DFT results

Ti$_2$GeSi$_3$ [C2], (100)-oriented surface, 8.4-Å-thick slab by DFT-PBEsol => mean distance to the nearest neighbour 2.539 Å, distance between the film's outermost nuclei 6.475 Å, shortest distance between two atoms 2.494 Å
SnMoS$_4$ [Cm], 2D slab, number of layers: 1 by PBE+D3(BJ) => mean distance to the nearest neighbour 2.453 Å, height between the outermost atoms 3.137 Å, lattice constant a 3.294 Å, lattice constant b 6.231 Å
Ta$_3$CN$_2$ [Amm2], (010)-oriented surface, 9.1-Å-thick slab by DFT-PBEsol => mean distance to the nearest neighbour 2.042 Å, distance between the film's outermost nuclei 8.165 Å, shortest distance between two atoms 1.972 Å
MnFeNi2 [Pmmm], (110) surface, 8.3 Å film by DFT-PBE => mean distance to the nearest neighbour 2.422 Å, distance between the film's outermost nuclei 6.649 Å, shortest distance between two atoms 2.390 Å
SnSiO$_4$ [Cmmm], (010)-oriented surface, 9.8-Å-thick slab by DFT-PBE => mean distance to the nearest neighbour 1.864 Å, distance between the film's outermost nuclei 8.850 Å, shortest distance between two atoms 1.737 Å
MgCd2PAs [P3m1], (11-20) surface, 6.3 Å film by DFT-PBEsol => mean distance to the nearest neighbour 2.613 Å, distance between the film's outermost nuclei 4.910 Å, shortest distance between two atoms 2.533 Å
CoFe [R$\bar{3}$m], (11$\bar{2}$0)-oriented surface, 7.5-Å-thick slab by DFT-PBEsol => mean distance to the nearest neighbour 2.391 Å, distance between the film's outermost nuclei 6.252 Å, shortest distance between two atoms 2.336 Å
Ga$_2$AsSb [P3m1], (11$\bar{2}$0)-oriented surface, 8.4-Å-thick slab by DFT-r2SCAN => mean distance to the nearest neighbour 2.479 Å, distance between the film's outermost nuclei 7.094 Å, shortest distance between two atoms 2.404 Å
Ti3Se4 [P63/m], (0001) surface, 3.6 Å film by DFT-PBE => mean distance to the nearest neighbour 2.464 Å, distance between the film's outermost nuclei 4.495 Å, shortest distance between two atoms 2.457 Å
WMo$_2$Si$_6$ [C222], (001)-oriented surface, 19.7-Å-thick slab by DFT-r2SCAN => mean distance to the nearest neighbour 2.521 Å, distance between the film's outermost nuclei 17.65 Å, shortest distance between two atoms 2.431 Å
W4SeS7 [R3m], sheet, 1 layer by PBE+D3(BJ) => mean distance to the nearest neighbour 2.420 Å, height between the outermost atoms 3.318 Å, lattice constant a 6.347 Å
β-tin nitride, (0001)-oriented surface, 5.2-Å-thick slab by DFT-PBE => mean distance to the nearest neighbour 2.029 Å, distance between the film's outermost nuclei 4.697 Å, shortest distance between two atoms 1.964 Å